When the reaction Ga(CH3)2* + H* → GaCH3* + CH4(g) (elimination from an adsorbed fragment; the group's CH3 leaves with the other site's H, and its Ga atom bonds to that site) at neighbouring atoms of two dimers in one row (Si-Ga(CH3)2 and Si-H) on otherwise H-passivated Si(001)-(2 × 1) surface (2.36 nm² cell) is calculated with r2SCAN+rVV10 (remark: its k-points omit Γ, so the gap may be too wide), the E_LUMO − E_vac of the slab after reaction, with any gaseous byproduct removed is -3.34 eV. We ran HSE06-D3(BJ)//r2SCAN+rVV10 on the reaction La-O-H* + ZnEt2 → La-O-ZnEt* + C2H6 (next cycle's ligand exchange; following O-H* + LaCp3 → O-La(C5H5)2* + CpH and then O-La(C5H5)2* + H2O → O-La(C5H5)(OH)* + CpH and then O-La(C5H5)(OH)* + H2O → O-La(OH)2* + CpH; the grafted La is bonded to two O and two OH of the surface) on α-cristobalite SiO2(101) with a single-silanol surface concentration of 4.9 × 10¹⁴ cm⁻² (1.63 nm² cell) (remark: the starting surface has a lower form) and found that its E_LUMO − E_vac of the slab after reaction, with any gaseous byproduct removed is -1.18 eV.